Calculated properties

Crystal & Case & Theory & Remark & Result \\
\hline
amorphous SiO2 with 4.1 OH per nm² & reaction O-H* + HfCl4 → O-HfCl3* + HCl at a full inhibitor layer of methanesulfonic acid (bound by MeSO3H + OH* → CH3SO3* + H2O; 3.4 per nm²), 1.45 nm² cell & ωB97M-V//r2SCAN+rVV10 & not checked against measurements; one patch of a glass that a learned potential made; the slab has a lower form & ΔE$_{TS}$ (vs. separated reactants) 0.23 eV; activation energy E$_{a}$ referenced to the adsorbed state 1.74 eV; transition-state destabilization by the inhibitor (positive if raised), inhibited minus uninhibited surface at their respective best sites 0.95 eV; reaction energy with the products still adsorbed, referenced to the separated reactants 0.12 eV; reaction energy including product desorption, relative to the separated reactants -0.43 eV \\
Si(111):F with one F per top Si & etch step (*Si)3SiF + FNO(g) → (*Si)2SiF2 + *Si(NO) (FNO breaking the Si-Si back bond), 1.15 nm² slab cell & RPBE//r2SCAN+rVV10 & r2SCAN+rVV10 missed its lab check on barriers; a lower path may exist; a structure isn't fully relaxed; the path was followed in a higher electronic state & apparent activation barrier relative to the separated reactants 0.32 eV \\
amorphous Al2O3 with 7.2 OH per nm² & reaction Mo(MeCp)(CO)2(NO) → Mo(MeCp)(CO)(NO)* + CO (Mo(MeCp)(CO)2(NO) = dicarbonyl(methylcyclopentadienyl)(nitrosyl)molybdenum) at a full inhibitor layer of bis(dimethylamino)dimethylsilane (bound by SiMe2(NMe2)2 + H* → SiC4H12N* + C2H7N; 1.8 per nm²), 1.11 nm² cell & HSE06-D3(BJ)//r2SCAN+rVV10 & not checked against measurements; an unconfirmed saddle; one patch of a glass that a learned potential made; the slab has a lower form & ΔE$_{TS}$ (vs. separated reactants) 1.43 eV; activation energy E$_{a}$ referenced to the adsorbed state 2.10 eV; transition-state destabilization by the inhibitor (positive if raised), inhibited minus uninhibited surface at their respective best sites 1.30 eV \\
amorphous hydrogenated silicon carbide (a-SiC:H) containing 42 at.% hydrogen (Si$_{40}$C$_{44}$H$_{60}$ model) & reaction Si-H + H2 → Si-H + H2 of one molecule with one Si-H bond, at one Si–H bond of length 1.47 Å chosen for a low saddle-point energy, with nearest neighbours 1 H and 3 C for the attacked atom and 1 Si for the leaving atom & r2SCAN on r2SCAN+rVV10 geometries & barely checked against measurements; the glass is a bond-switching model; other bonds change too; probably about 0.2 eV too low, to judge by coupled cluster on molecules & E(TS) − E(free molecule) − E(empty glass) 2.41 eV; activation barrier ΔE‡ referenced to the molecule's most stable precursor state at the bond 2.31 eV \\
amorphous HfO2 with 6.7 OH per nm² & reaction Ru(tmm)(CO)3 → Ru(tmm)(CO)2* + CO (Ru(tmm)(CO)3 = tricarbonyl(trimethylenemethane)ruthenium) at a full inhibitor layer of (dimethylamino)trimethylsilane (bound by SiMe3(NMe2) + H* → SiC3H9* + C2H7N; 2.5 per nm²), less one molecule per cell,, 1.19 nm² cell & optB88-vdW//r2SCAN+rVV10 & not checked against measurements; an unconfirmed saddle; one patch of a glass that a learned potential made; the top may be a constrained point on the way into the layer & ΔE$_{TS}$ (vs. separated reactants) 0.95 eV; activation energy E$_{a}$ referenced to the adsorbed state 1.91 eV; transition-state destabilization by the inhibitor (positive if raised), inhibited minus uninhibited surface at their respective best sites 0.37 eV \\
clean Cu(111) & reaction SiH3(NiPr2) → SiH2(NiPr2)* + H* (SiH3(NiPr2) = (diisopropylamino)silane) at a full inhibitor layer of aniline (bound by aniline → C6H6N* + ½ H2; 5.4 per nm²), less one molecule per cell,, in-plane cell area 1.48 nm² & optB88-vdW//r2SCAN+rVV10 & not checked against measurements; from a constrained structure, not a true saddle & ΔE$_{TS}$ (vs. separated reactants) 1.80 eV; activation energy E$_{a}$ referenced to the adsorbed state 2.37 eV \\
amorphous TiO2 with 4.1 OH per nm² & reaction [C6H5N]H* + Hf(NMe2)4 → [C6H5N]Hf(NMe2)3* + HNMe2 (Hf(NMe2)4 = tetrakis(dimethylamido)hafnium) at a full inhibitor layer of aniline (bound by aniline + OH* → C6H6N* + H2O; 2.7 per nm²), 1.46 nm² cell & HSE06-D3(BJ)//r2SCAN+rVV10 & not checked against measurements; one patch of a glass that a learned potential made & ΔE$_{TS}$ (vs. separated reactants) -0.49 eV; activation energy E$_{a}$ referenced to the adsorbed state 1.79 eV; reaction energy with the products still adsorbed, referenced to the separated reactants -1.57 eV; reaction energy including product desorption, relative to the separated reactants -1.01 eV \\
amorphous SiOCN with 11% H (modelled as Si40O40N18C10H14) & reaction Si-C + H2O → Si-OH + H-C of one molecule with one Si-C bond, at one 1.88 Å bond picked as typical, with the attacked Si bonded to 2 O, 1 N and 1 C, and the leaving C to 4 Si at angles of 105°, 111° and 122° to the bond & r2SCAN+rVV10 & barely checked against measurements; the glass is a bond-switching model; probably about 0.2 eV too low, to judge by coupled cluster on molecules & E(TS) − E(free molecule) − E(empty glass) 1.58 eV; activation barrier ΔE‡ referenced to the molecule's most stable precursor state at the bond 2.01 eV \\
clean Mo(110) & reaction MoOF4 → MoOF3* + F* at a full inhibitor layer of (dimethylamino)trimethylsilane (bound by SiMe3(NMe2) → SiC5H14N* + ½ H2; 2.0 per nm²), in-plane cell area 1.54 nm² & optB88-vdW//r2SCAN+rVV10 & not checked against measurements; the inhibitors move aside, over an unknown barrier & ΔE$_{TS}$ (vs. separated reactants) -3.09 eV; activation energy E$_{a}$ referenced to the adsorbed state 0.07 eV; reaction energy with the products still adsorbed, referenced to the separated reactants -3.18 eV \\
bare Ru(0001) & reaction CoCp(CO)2 → C7H4CoO2* + H* (by C-H scission; CoCp(CO)2 = dicarbonyl(cyclopentadienyl)cobalt) at a full inhibitor layer of bis(dimethylamino)dimethylsilane (bound by SiMe2(NMe2)2 → SiC6H17N2* + ½ H2; 1.9 per nm²), 1.57 nm² cell & r2SCAN+rVV10 & not checked against measurements; an unconfirmed saddle; the inhibitors move aside, over an unknown barrier & ΔE$_{TS}$ (vs. separated reactants) 0.57 eV; activation energy E$_{a}$ referenced to the adsorbed state 1.11 eV; transition-state destabilization by the inhibitor (positive if raised), inhibited minus uninhibited surface at their respective best sites 3.79 eV \\
amorphous Si3N4 with 4.3 NH2 and 4.3 NH per nm² & reaction [C7H5O2]* + Ru(EtCp)2 → EtCp* + [C7H5O2]Ru(EtCp) (Ru(EtCp)2 = bis(ethylcyclopentadienyl)ruthenium) at a full inhibitor layer of benzoic acid (bound by PhCOOH + NH2* → C7H5O2* + NH3; 4.3 per nm²), less one molecule per cell,, 1.16 nm² cell & ωB97M-V//r2SCAN+rVV10 & not checked against measurements; from a constrained structure, not a true saddle; its edge-sharing tetrahedra may be unusually reactive; one patch of a glass that a learned potential made; the slab has a lower form & ΔE$_{TS}$ (vs. separated reactants) 6.14 eV; activation energy E$_{a}$ referenced to the adsorbed state 7.15 eV \\
F-doped silicon oxide (SiOF) with 7 at.% F (amorphous Si$_{36}$F$_{8}$O$_{68}$ model) & reaction Si-O + H2O → Si-OH + H-O of one molecule with one Si-O bond, lowest located in a site search for this bond type & PBE0-D3(BJ) on r2SCAN+rVV10 geometries & barely checked against measurements; the glass is a bond-switching model; probably about 0.2 eV too low, to judge by coupled cluster on molecules & E(TS) − E(free molecule) − E(empty glass) 0.55 eV \\
clean W(110) & reaction [C4H10N]* + MoCl5 → Cl* + [C4H10N]MoCl4 at a full inhibitor layer of butylamine (bound by BuNH2 → C4H10N* + ½ H2; 6.1 per nm²), in-plane cell area 1.48 nm² & rev-vdW-DF2//r2SCAN+rVV10 & not checked against measurements; the top may be a constrained point on the way into the layer & ΔE$_{TS}$ (vs. separated reactants) 0.67 eV \\
clean Pt(111) & reaction HfCl4 → HfCl3* + Cl* at a full inhibitor layer of aniline (bound by aniline → aniline*; 1.8 per nm²), in-plane cell area 1.67 nm² & optB88-vdW//r2SCAN+rVV10 & not checked against measurements; the top may be a constrained point on the way into the layer & ΔE$_{TS}$ (vs. separated reactants) -0.87 eV; transition-state destabilization by the inhibitor (positive if raised), inhibited minus uninhibited surface at their respective best sites 0.35 eV \\
bare TiN(100) & reaction MoO2Br2 → MoO2Br* + Br* at a full inhibitor layer of bis(dimethylamino)dimethylsilane (bound by SiMe2(NMe2)2 → SiC4H12N* + C2H6N*; 1.1 per nm²), 1.78 nm² cell & optB88-vdW//r2SCAN+rVV10 & not checked against measurements; from a constrained structure, not a true saddle & ΔE$_{TS}$ (vs. separated reactants) -3.28 eV; activation energy E$_{a}$ referenced to the adsorbed state 0.37 eV; transition-state destabilization by the inhibitor (positive if raised), inhibited minus uninhibited surface at their respective best sites 0.42 eV \\
silicon-rich amorphous SiN:H containing 13 at.% hydrogen (modeled as Si$_{52}$N$_{56}$H$_{16}$) & reaction Si-H + H2O → Si-OH + H2 of one molecule with one Si-H bond, at one 1.49 Å bond picked for a low transition state and for a low product, with the attacked Si bonded to 2 H and 2 N, and the leaving H to 1 Si & rev-vdW-DF2 on r2SCAN+rVV10 geometries & barely checked against measurements; the glass is a bond-switching model; probably about 0.2 eV too low, to judge by coupled cluster on molecules & E(TS) − E(free molecule) − E(empty glass) 0.92 eV; activation barrier ΔE‡ referenced to the molecule's most stable precursor state at the bond 1.34 eV \\